DFT results

monoclinic HfO2, P at the Hf position, M_tot = 0 μ_B at q = +1, M_tot = 1 μ_B at q = 0, metastable state at q = +1 by HISS (remark: one charge is never the lowest (negative U); the carrier changes its orbital on the way; one vibration describes it poorly; from an extrapolated curve; such barriers missed their lab check, and real ones can be far lower) -> Marcus capture barrier (electron capture at charge +1) 0.05 eV